Computed values

We ran PBEsol on HSE06 geometries on a silver substitutional on silicon in zinc-blende SiGe (an ordered alloy, charge -1, spin 1, about C3v symmetry, nucleus: Si with 4 Ge at 2.37 to 2.41 Å, 3.9 Å from the atom with the most spin, mean of 3 alike) (remark: the ground state is unsure; the isotropic part lacks core polarization) and found that its ²⁹Si a_iso is -4.78 MHz and its axial spin-dipolar term b of the ²⁹Si A-tensor (A∥ = a_iso + 2b) is -1.11 MHz.

When a neutral Ga atom on In's site in InAs (111)B (clean, 2x2 reconstruction) (periodic surface cell, 1.92 nm²) is calculated with r2SCAN+rVV10, the bond length averaged over all bonds from a second-atomic-layer Ga atom to the host lattice is 2.45 Å, the d̄_Ga-host, fourth atomic layer is 2.48 Å and the average Ga–host bond length for Ga in the sixth atomic layer is 2.47 Å.

We ran DD-r2SCAN on Ag on Ti's site in tetragonal SrTiO3 in I4/mcm (net spin 1 μB at charge 0 and 2 μB at charge -1) (remark: one charge is never the lowest (negative U); depends on the cell's size; may include a distortion of the host itself; such values missed their lab check) and found that its energy released on relaxing charge state 0 from the equilibrium geometry of charge state -1 to its own is 0.98 eV, its Huang–Rhys factor for lattice relaxation after the charge-state change -1 → 0, evaluated in charge state 0 is 21, its effective phonon energy at charge 0, 0/-1 configuration coordinate is 39 meV, its energy released on relaxing charge state -1 from the equilibrium geometry of charge state 0 to its own is 1.14 eV, its Huang–Rhys factor for lattice relaxation after the charge-state change 0 → -1, evaluated in charge state -1 is 23 and its effective phonon energy at charge -1, 0/-1 configuration coordinate is 43 meV.

We ran RPBE on C on the Si site at the (111) twin boundary in MnP-type NiSi (0.88 at/nm² of solute) (remark: not checked against measurements) and found that its segregation energy from the same sort of site in bulk NiSi (negative if bound) at the most stable site is -1.06 eV.